Q: What does HSEsol give for a (100)-oriented ordered FrBr₀.₈I₀.₂ surface (Immm, orthorhombic) (film thickness 10.5 Å)?
A: The calculated minimum vertical band gap is 4.136 eV.